Task: estimate the r²SCAN+D3(BJ)-ATM result for InGa6P7 (indium gallium phosphide) in R3m.
Answer: formation energy -0.48 eV atom⁻¹

Task: estimate the optB88-vdW result for BaSrPdPtH8 in Cm.
Answer: formation energy -0.50 eV atom⁻¹

Q: What does r²SCAN+rVV10 give for In5Al2GaN8 (indium aluminum gallium nitride) in Cm?
A: The enthalpy of mixing ΔH_mix from the Cm end members In5Al3N8 and In5Ga3N8 is 0.738 meV per atom.

Task: estimate the HSE06 result for L10 VIr (+1% equibiaxial strain in (100)).
Answer: D(E) averaged from about 0.2 eV below to about 0.2 eV above E_F 0.769 states/eV per atom, average Fermi velocity 5.870 10⁵ m/s, strain energy 4.847 meV per atom and average of the two in-plane principal stresses (tension taken as positive) 5.763 GPa

Task: estimate the PBEsol+DMFT result for ZrPdGeSi in Pmn2_1.
Answer: long-time d-shell moment in the paramagnet (maximum over sites) 0.025 Bohr magnetons, maximum equal-time d-shell moment 0.765 Bohr magnetons and quasiparticle mass enhancement 1.005

Q: What does GGA-PBEsol give for intermetallic HfZr2 in P-62m?
A: The formation energy is 0.00 eV atom⁻¹.

Task: estimate the HSE06 result for intermetallic Ca3La2 in R-3m (at 4 GPa).
Answer: D(E) averaged from about 0.2 eV below to about 0.2 eV above E_F 0.874 states/eV per atom

Q: What does HSE12s give for Al2PSb in C2/m?
A: The V/N is 19.3 Å³ per atom.

Q: What does r²SCAN+D3(BJ) give for RaSnF6 (radium tin fluoride) in R-3 (at 12 GPa)?
A: The V/N is 12.9 Å³ per atom.

Q: What does GGA-PBEsol give for Pt2CuAl in Fm-3m?
A: The lowest q = 0 optical phonon frequency ν_opt (minus sign if imaginary) is 112.5 cm⁻¹.

Q: What does HSE06 give for Na2PtF6 (sodium platinum fluoride) in Fm-3m?
A: The formation energy is -2.09 eV atom⁻¹.

Q: What does GGA-PBEsol give for VCr3B2 (vanadium chromium boride) in Fmm2 (uniaxial [001] strain of +1.6%) (remark: without LO-TO splitting)?
A: The highest optical phonon frequency at Γ is 684 cm⁻¹.

Task: estimate the GGA-PBEsol result for ScAlN2 in R3m (+1% uniaxial strain along [0001]).
Answer: lowest q = 0 optical phonon frequency ν_opt (minus sign if imaginary) 159.6 cm⁻¹, lattice thermal conductivity at room temperature, averaged over x, y and z 75.21 W/mK, lattice contribution to the thermal conductivity normal to the c axis at room temperature 89.07 W/mK, lattice thermal conductivity κ_L along c at room temperature 47.49 W/mK and average lattice thermal conductivity of the isotopically pure crystal at room temperature 75.26 W/mK

Task: estimate the GGA-PBEsol result for Ti3CuAl2 in P3m1.
Answer: calculated bandgap 0.00 eV

Task: estimate the GGA-PBEsol result for CdSiP2 in I-42d (uniaxial [100] strain of +1.5%) (remark: without LO-TO splitting).
Answer: highest optical phonon frequency at Γ 474 cm⁻¹

Q: What does r²SCAN give for Ga3AlAs3Sb in R3m?
A: The calculated minimum direct energy gap is 0.312 eV.